Simulation summary

ωB97X-D3(BJ) run on the gas-phase protolysis Hf(CH3O)3F + CH3OH → Hf(CH3O)4 + HF finished: entropy change from separated reactants to the transition state on the singlet potential energy surface at 298 K and 1 bar = -155.3 J/(mol K), ZPE contribution to ΔH‡ relative to the separated reactants on the singlet surface = -2.9 kJ/mol
ωB97X-D3(BJ) (ωB97X-V for some structures) run on MoF5 + SiHCl3 → Mo(SiCl3)F4 + HF (silylation, gas phase) finished: entropy of activation at 298 K with respect to the free reactants (doublet channel, 1 bar standard state) = -176.7 J/(mol K), ΔE_ZPE (doublet TS minus separated reactants) = -3.5 kJ/mol
ωB97X-D3(BJ) run on gas-phase oxygen transfer Ir(EtCp)(CO) + N2O → IrO(EtCp)(CO) + N2 finished: triplet-path activation entropy from the free reactants (298 K, 1 bar) = -162.4 J/(mol K), zero-point correction to the triplet barrier height measured from the separated reactants = -2.5 kJ/mol
ωB97X-D3(BJ) run on homogeneous gas-phase protolytic reaction between BBr2I and HI producing BBrI2 and HBr finished: entropy change from separated reactants to the transition state on the singlet potential energy surface at 298 K and 1 bar = -140.3 J/(mol K), ZPE contribution to ΔH‡ relative to the separated reactants on the singlet surface = -4.0 kJ/mol
ωB97X-D3(BJ) run on gas-phase abstraction from Pt(CH3)2(CO)2 by OH to form Pt(CH2)(CH3)(CO)2 and H2O finished: entropy of activation at 298 K with respect to the free reactants (doublet channel, 1 bar standard state) = -125.0 J/(mol K), ΔE_ZPE (doublet TS minus separated reactants) = -2.3 kJ/mol
ωB97X-D3(BJ) run on RhCl3 + Cl2 → RhCl5 (gas phase, oxidative addition) (remark: a ground state's spin is unsure; spin-contaminated) finished: entropy change from separated reactants to the transition state on the singlet potential energy surface at 298 K and 1 bar = -134.7 J/(mol K), ZPE contribution to ΔH‡ relative to the separated reactants on the singlet surface = 0.8 kJ/mol
ωB97X-D3(BJ) run on gas-phase ligand exchange Rh(Me-amd)(CO)2 + GeH4 → RhH(CO)2 + GeH3N(C(CH3)(NCH3))(CH3), Me-amd: N,N'-dimethylacetamidinate finished: entropy change from separated reactants to the transition state on the singlet potential energy surface at 298 K and 1 bar = -155.9 J/(mol K), ZPE contribution to ΔH‡ relative to the separated reactants on the singlet surface = 6.5 kJ/mol
ωB97X-D3(BJ) run on RuCl4 + H2O → RuH(OH)Cl4 (gas phase, oxidative addition) (remark: a ground state's spin is unsure; spin-contaminated) finished: triplet-path activation entropy from the free reactants (298 K, 1 bar) = -130.4 J/(mol K), zero-point correction to the triplet barrier height measured from the separated reactants = -3.4 kJ/mol
ωB97X-D3(BJ) run on abstraction reaction RhH(PF3)4 + H → Rh(PF3)4 + H2 in the gas phase finished: entropy of activation at 298 K with respect to the free reactants (doublet channel, 1 bar standard state) = -84.9 J/(mol K), ΔE_ZPE (doublet TS minus separated reactants) = -0.3 kJ/mol
ωB97X-D3(BJ) run on abstraction reaction Zn(CH3)2 + Cl → Zn(CH2)(CH3) + HCl in the gas phase finished: entropy of activation at 298 K with respect to the free reactants (doublet channel, 1 bar standard state) = -96.5 J/(mol K), ΔE_ZPE (doublet TS minus separated reactants) = -17.3 kJ/mol
ωB97X-D3(BJ) run on gas-phase reaction HfCl4 + Si(OH)3(Si(OH)3) → Hf(Si(OH)3)Cl3 + SiCl(OH)3, second reactant: a molecular model of an oxygen vacancy, which is an Si-Si bond; surface modeled: silica (remark: another of the model's groups binds in the highest saddle, which may lie too low) finished: entropy change from separated reactants to the transition state on the singlet potential energy surface at 298 K and 1 bar = -197.2 J/(mol K), ZPE contribution to ΔH‡ relative to the separated reactants on the singlet surface = 4.9 kJ/mol
ωB97X-D3(BJ) run on gas-phase abstraction WH2Cp2 + CF3 → WHCp2 + CHF3 finished: entropy of activation at 298 K with respect to the free reactants (doublet channel, 1 bar standard state) = -152.9 J/(mol K), ΔE_ZPE (doublet TS minus separated reactants) = -0.6 kJ/mol
ωB97X-D3(BJ) run on the gas-phase protolysis SiH2FI + HF → SiH2F2 + HI finished: entropy change from separated reactants to the transition state on the singlet potential energy surface at 298 K and 1 bar = -138.6 J/(mol K), ZPE contribution to ΔH‡ relative to the separated reactants on the singlet surface = 4.3 kJ/mol
ωB97X-D3(BJ) run on gas-phase protolysis Sc(acac)3 + HCl → Sc(acac)2Cl + Hacac, Hacac: acetylacetone (enol), acac: acetylacetonate finished: entropy change from separated reactants to the transition state on the singlet potential energy surface at 298 K and 1 bar = -162.2 J/(mol K), ZPE contribution to ΔH‡ relative to the separated reactants on the singlet surface = 5.0 kJ/mol